Simulation summary

Compound  Symmetry  Functional  Result  measured
Ni₈ZnGe₂  No. 12  DFT (r2SCAN)  avg. Bader charge (Ni) -0.08 e; avg. Bader charge (Zn) 0.29 e; avg. Bader charge (Ge) 0.18 e  -
MgV₆O₁₅  No. 8  r²SCAN+U  shear modulus G 41.5 GPa; Young's modulus 105 GPa; Poisson's ratio (μ) 0.27; mass per unit volume 3.52 g/cm³; bulk modulus 62.0 GPa; A^U 1.2  -
Ti2Mn12P7  P-6  DFT (r2SCAN)  number of electrons in occupied 3d states per Ti atom 3.0; EF-referenced center of mass of the occupied Ti 3d partial DOS -2.26 eV; number of electrons in occupied 3d states per Mn atom 5.9; EF-referenced center of mass of the occupied Mn 3d partial DOS -2.53 eV; number of electrons in occupied 3p states per P atom 3.9; EF-referenced center of mass of the occupied P 3p partial DOS -5.19 eV  -
La₃Zn₃Si₂  No. 63  DFT (r2SCAN)  average Bader volume of La 24.8 Å3; average Bader volume of Zn 22.1 Å3; average Bader volume of Si 25.8 Å3  -
Mn₄GaGeC₂  No. 187  DFT (r2SCAN)  modulus of the germanium nuclear quadrupole coupling e²Qq/h 69.9 MHz; Ge NQR frequency ν_NQR (highest line) 11.6 MHz; electric field gradient Vzz at C 0.59 ×10²¹ V/m²; carbon electric field gradient (EFG) asymmetry parameter 0.00  -
Cs2TiCl6  Fm-3m  r²SCAN+rVV10  E_hull 0.0 meV atom⁻¹; cohesive energy of the solid 3.83 eV per atom; mass per unit volume 3.34 g/cm³  density = 3.28 g/cm³ (298 K)
BaMg₉In₃  No. 12  DFT (r2SCAN)  avg. Bader charge (Ba) 1.03 e; avg. Bader charge (Mg) 0.91 e; avg. Bader charge (In) -2.82 e  -
Ni₂Pd₄Cu₃  No. 12  DFT (r2SCAN)  nickel 3d density of states at the Fermi energy per eV per nickel atom 1.09; palladium 4d density of states at the Fermi energy per eV per palladium atom 0.43; copper 3d density of states at the Fermi energy per eV per copper atom 0.18  -